Computed values

HISS run on monoclinic MgCd2ZnO4 in C2/m, #12, (010) facet, 7.9 Å film finished: calculated smallest direct gap = 1.911 eV
WC run on Mg4ZnGa, (110)-oriented slab, about 12 Å thick finished: work function = 3.36 eV
HISS run on tetragonal V8Ru in I4/mmm, #139, (101) facet, 11.2 Å film finished: calculated band gap = 0.00 eV
hybrid DFT (HSE06) run on monoclinic La2FeCoCGe2 in Cm, #8, (010) facet, 10.1 Å film finished: calculated band gap = 0.00 eV
HISS run on ThCr2Si2-type SrRh2As2, (101) facet, 15.2 Å film finished: calculated band gap = 0.00 eV
DFT (r2SCAN) run on La2Zn3Al6 in P-62m, (10-10) surface, 20.1 Å film finished: work function = 3.70 eV
DFT (PBEsol) run on orthorhombic Sc2InN in Cmcm, #63 finished: volume = 16.4 Å³ per atom
LAK run on orthorhombic CrMo3C2 in Fmm2, #42 (remark: doubtful: it includes the strain energy of another functional's geometry) finished: energy of mixing from Cr2C and Mo2C in the I4/mcm structure = 49.01 meV/atom
DFT (r2SCAN) run on Ta7Ir6 in R-3m, (10-11) surface, 13.4 Å film finished: mean distance to the nearest neighbour = 2.640 Å, distance between the film's outermost nuclei = 12.77 Å, shortest distance between two atoms = 2.546 Å
r2SCAN+D3(BJ)-ATM run on orthorhombic BaTi2HfO6 in Pmn21, #31, yttrium-for-barium substitution, 1 in 4 finished: net spin moment of the cell = 9 μB, largest spin moment on one atom = 0.815 μB
DFT (PBEsol) run on Hf4InC2Sb in P-6m2 finished: lowest optical phonon at the zone centre (negative if imaginary) = 52.41 cm⁻¹
DFT (r2SCAN) run on monoclinic Y4PdNi in C2/c, #15, (001) facet, 5.1 Å film finished: density of states within about 0.2 eV of the Fermi level = 0.992 states/eV per atom
AK13 run on rhombohedral BiAsSe3 in R3m, #160, nickel-for-arsenic substitution, 1 in 7 (remark: doubtful: the moment doesn't fit the electron count, so bands are partly filled on this k-mesh) finished: net spin moment of the cell = 2.67 μB, largest spin moment on one atom = 1.344 μB
PET-MAD-S 1.6 (machine-learned potential) run on monoclinic Mg2Ga2Al3 in C2/m, #12 (remark: without LO-TO splitting) finished: highest zone-center phonon = 320 cm⁻¹
DFT (r2SCAN) run on MgYAl in P63/mmc, (10-10) surface, 13.1 Å film finished: mean distance to the nearest neighbour = 2.980 Å, distance between the film's outermost nuclei = 11.88 Å, shortest distance between two atoms = 2.922 Å
DFT (r2SCAN) run on tetragonal Mo2CoNi in I4/mmm, #139, neutral molybdenum-on-cobalt antisite, 32-atom cell finished: mean outward shift of the defect site's first shell of neighbours = 0.049 Å, largest shift of a host atom = 0.061 Å